## Pd4Sc2LuSi4 (Immm)
r²SCAN results
⟨ε2^inter⟩ (800–2500 nm): 18